First-principles data

Q: What does PBE+D3(BJ) give for InNbS2Se2 (space group Pm) (+0.75% uniaxial strain along [001])?
A: The V/N is 23.1 Å³ per atom.

Task: estimate the PBE result for a sheet of CdF2.
Answer: valence band maximum below the vacuum level 8.78 eV